Calculated properties

lone Sn ad-atom directly on AlN(10-10), with no layer in between by transition-state theory on rev-vdW-DF2 with r2SCAN+rVV10's prefactor (remark: the same calculation in r2SCAN+rVV10 missed its lab check on barriers; assumes that the spin changes freely along the path) -> single-path hopping rate in the most favourable direction at 25 °C 2.4e+08 s⁻¹, single-path hopping rate in the most favourable direction at 100 °C 1.6e+09 s⁻¹, single-path hopping rate in the most favourable direction at 250 °C 1.4e+10 s⁻¹, single-path hopping rate in the most favourable direction at 400 °C 4.8e+10 s⁻¹
gaseous Nb(SiH3)Cl4, name: tetrachloro(silyl)niobium by G0W0@ωB97X-D3(BJ)//ωB97X-D3(BJ) (remark: not checked against measurements) -> electron binding energy of occupied level 13, numbered downward from the highest with degenerate levels taken together 24.9 eV, electron binding energy of occupied level 14, numbered downward from the highest with degenerate levels taken together 25.4 eV
cubic SrTiO₃ (space group Pm-3m), point defect Be_{Sr} by DD-RSH-CAM (remark: this charge state isn't settled) -> distance between Be and its nearest neighbor O in the +2 charge state 1.55 Å, off-centre displacement of the Be atom at charge +2 1.16 Å, distance between Be and its nearest neighbor O in the 0 charge state 1.55 Å, off-centre displacement of the Be atom at charge 0 1.42 Å
Ir(EtCp)(COD)/HCOOH thermal ALD process for Ir on Ir(100), doses: 10 Pa for 2 s then 100 Pa for 10 s, with 5 s purges, cod: 1,5-cyclooctadiene by a mean-field microkinetic model on RPBE//rev-vdW-DF2 (worse than guessing on published processes) (remark: this model missed its lab check; the model has no sink for the precursor's carbon, so any that stays limits growth; no growth of Ir; that may be false, as this functional puts deposition too far uphill) -> net Ir deposition per ALD cycle at 100 °C 0.00 atoms/nm², net Ir deposition per ALD cycle at 200 °C 0.00 atoms/nm², net Ir deposition per ALD cycle at 300 °C 0.00 atoms/nm², net Ir deposition per ALD cycle at 400 °C 0.00 atoms/nm²
GaAs (space group F-43m), zinc interstitial at the Ga-core Lomer edge dislocation, Burgers vector 1/2⟨110⟩, line along ⟨110⟩, glide plane (001), core structure: 5/7 ring, one defect per 16.0 Å of line by HSE06 on r2SCAN geometries (remark: the same calculation in r2SCAN missed its lab check in Si; may be much too strong, as the cell's other dislocations add to the shear; includes the potential of a charged line, which depends on the cell; the crystal between the cell's cores is strongly sheared) -> segregation energy to the dislocation with EF at VBM + 0.28 eV, sign chosen so that positive means attraction 1.44 eV, segregation energy to the dislocation with EF at VBM + 0.69 eV, sign chosen so that positive means attraction 1.53 eV
F added to a threefold-coordinated C atom (bonded to three Si) near the interface of SiO₂ with the polar surfaces of 4H-SiC (model 2), 0.9 Å inside 4H-SiC from interface 2, SiO₂/4H-SiC on the (000-1) C face by r²SCAN (remark: one site in one model; the site was built around H, so may be tight; a lower structure may be missing; not checked against measurements) -> F trapping energy relative to the F interstitial 7.2 Å into 4H-SiC (positive = bound), EF = EV of 4H-SiC 3.84 eV, binding energy of F (positive for bound) referenced to the F interstitial 7.2 Å deep in 4H-SiC, EF at midgap of 4H-SiC 3.60 eV, dissociation energy to interstitial F 7.2 Å inside the 4H-SiC, Fermi level at the bottom of the 4H-SiC conduction band 1.01 eV
one Kr atom on free-standing monolayer h-BN with a ten-atom pore (two fused rings) whose 8 edge atoms are each terminated by one H, at the permeation transition state, relaxed defect with two inequivalent sides, one labeled upper by r2SCAN+rVV10 -> average in-plane outward relaxation of the nearest N atoms away from the guest 0.08 Å
clean (110) surface of GaP, reaction Mg(C5H5)2(g) → MgC5H5* + C5H5* (dissociative adsorption; MgC5H5 goes to the Ga atom and C5H5 to the P atom) at two top atoms that face each other across a trough (bare Ga and bare P), 1.25 nm² surface cell by r2SCAN+rVV10 (remark: this method missed its lab check on barriers; the saddle covers only part of the step) -> activation barrier from the adsorbed state 1.01 eV, saddle-point energy relative to the separated reactants -0.05 eV, reverse barrier (from the adsorbed state) 0.26 eV, maximum uphill energy along the reaction pathway, from any state to any later one 1.01 eV
indium substituting for silicon near the interface of amorphous SiO₂ on amorphous InGaZnO₄, 5.5 Å deep in the a-SiO₂ layer measured from interface 1, bonded to 4 O by HSE06 (remark: one site in one model; involves a charge at which the stack's own anions bond to each other; this method missed its lab check) -> thermodynamic transition level ε(+1/0) relative to the valence band maximum of amorphous InGaZnO₄ 0.71 eV, (+1/0) charge transition level below the CBM of amorphous InGaZnO₄ 1.92 eV, thermodynamic transition level ε(+1/0) relative to the valence band maximum of amorphous SiO₂ 1.45 eV, (+1/0) charge transition level below the CBM of amorphous SiO₂ 6.02 eV
TaAl₃ (space group I4/mmm), D0_22, constant P = 8 GPa, tension ∥ [001], other stress components relaxed, stress and strain relative to the hydrostatically compressed cell by r²SCAN (remark: past the first instability in r2SCAN) -> transverse strain perpendicular to the loading direction and to [100] at 17.5% tensile strain -1.8 %, transverse strain perpendicular to the loading direction and to [100] at 20% tensile strain -2.0 %, transverse strain perpendicular to the loading direction and to [100] at 22.5% tensile strain -2.2 %, transverse strain perpendicular to the loading direction and to [100] at 25% tensile strain -2.3 %, transverse strain perpendicular to the loading direction and to [100] at 27.5% tensile strain -2.5 %, transverse strain perpendicular to the loading direction and to [100] at 30% tensile strain -2.6 %
alpha-Al₂O₃ (space group R-3c), point defect Na_{Al}, charge +1, C3 symmetry, atom: the defect's Na, with 6 O as neighbours by HSE06 at r2SCAN's lattice (remark: the ground state's spin is unsure) -> ωE (stiffest axis, all other atoms clamped) 338 cm-1
a-Si₃N₄ with F and NH (rearranged structure), one impact of a neutral 50 eV Ar atom, incident at 55° from the normal, on a line that passes 0.90 Å from H 0.7 Å above the top and 0.89 Å from N at the top, slab at 0 K by r2SCAN+rVV10 on r2SCAN geometries (remark: not checked against measurements; one trajectory, not a mean; a learned potential made the glass) -> residual energy change ΔE (relaxed slab and departed species at rest minus unperturbed slab and free projectile) 6.61 eV